Calculated properties

At the PBEsol level, K₃RbFr₂H₆ (space group Cm) shows a lowest zone-center optical phonon frequency (negative if imaginary) of 30.37 cm⁻¹, a ⟨ε_∞⟩ of 3.257 and a long-wavelength index of refraction (isotropic average) of 1.805.

According to TM, PtCaP (space group I4₁md) has a volume per atom of 19 Å^3/atom.

At the GW (G0W0 from r²SCAN) level, Sn₃MgO₄ (space group Pmm2) shows a calculated lowest direct bandgap of 2.792 eV.

At the PET-MAD-S 1.6 (machine-learned potential) level, β-HfMo2O8 (space group C2/c) (+2% biaxial strain in the (001) plane) (remark: without LO-TO splitting) shows a maximum zone-center phonon frequency (no LO-TO splitting) of 976 cm⁻¹.

According to PBEsol+D3, RbSbTe2 (space group R-3m) has a calculated band gap of 0.7 eV.

According to LDA, MgSbS2Br (space group C2/m) has a conduction-band effective mass of 0.38 m_e.

According to vdW-DF2, Ca₃BaSe₄ (space group P4/mmm) (pressure: 2 GPa) has a volume per atom of 30 Å^3/atom.

At the r²SCAN level, Ti4Ru3Cu (space group Pmmm) (remark: without LO-TO splitting) shows a maximum zone-center phonon frequency (no LO-TO splitting) of 301 cm⁻¹.

According to PET-OMat-S (machine-learned potential), GaPdRuZr (space group F-43m) (remark: doubtful: the cell is unstable against strain in DFT) has an elastic constant C11 of 129.6 GPa, an elastic constant C12 of 179.1 GPa and an elastic constant C44 of 58.48 GPa.

According to r²SCAN+D3(BJ)-ATM, Mg2PtAl (space group P63/mmc) has an E_form of -0.8 eV per atom.

At the HSE03 level, Ga₅CoLa (space group P4/mmm) shows a density of states within about 0.2 eV of the Fermi energy of 0.303 states/eV per atom.

According to HSE06, SnCa₂F₈ (space group C2/m) has a D_calc of 3.748 g/cc, a ⟨d_NN⟩ of 2.063 Å, a lattice constant a of 9.703 Å, a lattice parameter b of 7.376 Å, a lattice parameter c of 4.572 Å and a conventional unit cell angle β of 108.2 deg.

According to SG4, AlB₄N₅ (space group I-4m2) has a volume per atom of 7 Å^3/atom.

According to PBEsol, SnZn₂SrGe (space group I4mm) (lattice parameters set to SrZn₂GaGe values) has a density of states within about 0.2 eV of the Fermi energy of 0.332 states/eV per atom, an isotropically averaged Drude plasma energy of 4.273 eV, an intraband plasma energy for polarisation parallel to the basal plane of 4.466 eV, a ħω_p,c of 3.858 eV, a direction-averaged ρλ of 19.81 10⁻¹⁶ Ω m² and a product of resistivity and electron mean free path in the ab plane of 19.61 10⁻¹⁶ Ω m².

According to sX-LDA, ZrSn2S5Se (space group P3m1) (+1.6% biaxial strain in the (0001) plane, other dimensions held) has a calculated band gap of 1.4 eV.

According to SCAN0, Ge₄I₅Br₃ (space group Cm) (remark: doubtful: it includes the strain energy of another functional's geometry) has a mixing enthalpy with respect to P-3m1 GeI₂ and P-3m1 GeBr₂ of 3.460 meV/atom.

According to r²SCAN, Cd₄S₃Te (space group Cm) has a conduction-band effective mass of 0.13 m_e.

At the LDA level, Si₂CSn (space group Fmm2) (remark: doubtful: it includes the strain energy of another functional's geometry) shows an E_form of 0.4 eV per atom.

According to TM, GaCo₂Ge (space group Fm-3m) (biaxially strained by +3% in the (001) plane) has a net magnetization of 0.3 μB/atom.

According to WC, CuAg (space group P6/mmm) has a density of states within about 0.2 eV of the Fermi energy of 0.318 states/eV per atom.

According to PBEsol, BeAl2SiP4 (space group I-42m) has an elastic constant C13 of 65.60 GPa, an elastic constant C33 of 150.6 GPa, an elastic constant C44 of 68.89 GPa, a Hill-averaged Poisson ratio of 0.249, an aggregate compressional wave velocity V_P of 8.238 km/s and a speed of sound (shear waves, polycrystal) of 4.760 km/s.

According to PBEsol, ZrMg₂S₄ (space group C2/m) has a speed of sound (shear waves, polycrystal) of 2.288 km/s and a Θ_D (elastic) of 271.7 K.

According to CHGNet 0.3.0 (machine-learned potential), ZnCuSr₂O₄ (space group P4/mmm) (biaxially strained by +1% in the (001) plane) has a volume per atom of 16 Å^3/atom.

According to HSE06, WLuF₆ (space group Fm-3m) (remark: doubtful: the result may have an error that comes from the set-up or the analysis) has a lowest zone-center optical phonon frequency (negative if imaginary) of -1465 cm⁻¹.